Relaxed structures from a DFT study of a free-standing (001) film of 6 cation layers cut from tetragonal (P42/nmc) ZrO2; indexed on a 3.6 × 3.6 × 5.2 Å cell, at +3% biaxial strain, bare

They can include metastable forms, forms that only their symmetry keeps from distorting, and reference structures, such as a clean host or a free molecule. Many lattices were held, and may come from another functional. Learned potentials proposed many of the starting structures, and made any amorphous part.

A film (24 O and 12 Zr atoms), relaxed in r2SCAN+rVV10:
36
Lattice="5.2362 0 0 0 5.2362 0 0 0 29.2" pbc="T T F"
O 2.753 1.109 7.015
O 0.358 3.665 7.319
Zr 4.011 2.366 7.906
Zr 1.561 5.04 8.12
O 0.063 1.068 8.643
O 3.168 3.926 9.018
O 2.901 1.389 9.595
O 0.815 4.271 10.044
Zr 4.395 0.235 10.481
Zr 2.059 2.863 10.827
O 0.421 1.643 11.248
O 3.662 3.942 11.766
O 3.279 1.27 12.163
O 1.285 3.587 12.703
Zr 4.843 2.384 13.093
Zr 2.541 5.007 13.481
O 0.866 0.964 13.862
O 4.126 3.902 14.424
O 3.724 1.333 14.776
O 1.748 4.272 15.338
Zr 0.073 0.229 15.719
Zr 3.008 2.852 16.107
O 1.329 1.649 16.497
O 4.571 3.967 17.037
O 4.188 1.294 17.434
O 2.193 3.593 17.951
Zr 0.555 2.373 18.373
Zr 3.455 5.001 18.718
O 1.799 0.964 19.156
O 4.949 3.847 19.605
O 4.682 1.309 20.182
O 2.551 4.168 20.557
Zr 1.054 0.196 21.08
Zr 3.839 2.87 21.294
O 2.256 1.571 21.881
O 5.097 4.127 22.185

A film (24 O and 12 Zr atoms), relaxed in r2SCAN+rVV10:
36
Lattice="5.2362 0 0 0 5.2362 0 0 0 29.2" pbc="T T F"
O 0.985 1.338 7.018
O 3.602 3.956 7.017
Zr 2.242 0.078 7.864
Zr 4.859 2.697 7.862
O 3.747 1.194 8.686
O 1.126 3.813 8.684
O 1.462 0.868 9.743
O 4.077 3.488 9.741
Zr 2.948 1.963 10.601
Zr 0.328 4.58 10.599
O 4.38 0.817 11.484
O 1.758 3.433 11.481
O 1.96 1.011 12.371
O 4.577 3.628 12.367
Zr 0.828 2.454 13.267
Zr 3.449 5.073 13.266
O 4.578 1.278 14.174
O 1.971 3.889 14.165
O 1.77 1.464 15.03
O 4.4 4.08 15.023
Zr 0.336 0.325 15.933
Zr 2.961 2.942 15.924
O 4.117 1.444 16.83
O 1.514 4.069 16.819
O 1.28 1.252 17.725
O 3.912 3.876 17.715
Zr 5.079 2.393 18.605
Zr 2.468 5.011 18.597
O 3.598 1.298 19.463
O 0.991 3.91 19.455
O 0.655 1.616 20.515
O 3.283 4.229 20.508
Zr 4.394 0.495 21.336
Zr 1.779 3.113 21.332
O 3.135 1.752 22.183
O 0.522 4.372 22.178

A film (24 O and 12 Zr atoms), relaxed in r2SCAN+rVV10:
36
Lattice="5.2362 0 0 0 5.2362 0 0 0 29.2" pbc="T T F"
O 3.298 4.233 7.009
O 0.84 1.658 7.199
Zr 4.564 2.984 7.882
Zr 2.063 0.34 8.035
O 0.676 4.226 8.661
O 3.64 1.445 8.92
O 3.525 3.949 9.625
O 1.279 1.161 9.908
Zr 5.01 5.073 10.498
Zr 2.61 2.443 10.754
O 1.1 3.79 11.349
O 4.147 1.349 11.668
O 3.919 4.021 12.227
O 1.731 1.59 12.545
Zr 0.237 2.946 13.146
Zr 3.052 0.301 13.412
O 1.573 4.183 14.062
O 4.531 1.464 14.31
O 4.367 4.025 14.879
O 2.049 1.227 15.138
Zr 3.413 2.527 15.939
Zr 0.697 5.151 15.883
O 1.896 3.715 16.729
O 4.439 1.022 16.898
O 1.594 0.83 17.749
O 4.333 3.499 17.655
Zr 2.861 4.636 18.542
Zr 0.19 1.983 18.629
O 1.428 3.476 19.392
O 3.916 0.923 19.499
O 1 1.217 20.519
O 3.714 3.804 20.45
Zr 4.767 0.078 21.338
Zr 2.194 2.691 21.282
O 0.941 3.957 22.125
O 3.508 1.335 22.191
